Calculated properties

## Cu₂NiCo (space group P4/mmm)
LDA results
remark: doubtful: it includes the strain energy of another functional's geometry
mixing energy relative to Ni₃Co and Cu₃Co in the Pm-3m structure: 37.15 meV atom⁻¹

## Cu₅NiCo₂ (space group I4/mmm)
PBEsol results
mixing energy relative to Ni₃Co and Cu₃Co in the Pm-3m structure: 17.05 meV atom⁻¹
polycrystalline Poisson's ratio ν (Hill average): 0.347
speed of sound (longitudinal, polycrystalline): 5.392 km/s
transverse sound velocity v_t of the polycrystalline aggregate: 2.612 km/s
θ_D from elastic constants: 393.0 K